Calculations on ordered Bi2S0.5Se2.5 in C2/m, monoclinic with DFT-r2SCAN yield an a-axis lattice constant of 18.37 Å, a b-axis lattice constant of 4.164 Å, a lattice parameter c of 8.242 Å, a ρ_calc of 6.829 g cm⁻³, a ⟨dNN⟩ of 2.764 Å and an angle β between the conventional lattice vectors a and c of 103.0 degrees.
With DFT-HSE06, we obtain for Cs2Cd2SPo2 in C2/m, monoclinic ([001] axis strained uniaxially by +3%) an a-axis lattice constant of 15.05 Å, a b-axis lattice constant of 4.761 Å, a lattice parameter c of 9.482 Å, a ρ_calc of 5.467 g cm⁻³, a ⟨dNN⟩ of 2.909 Å and a d_min(Cs–first shell) of 3.456 Å.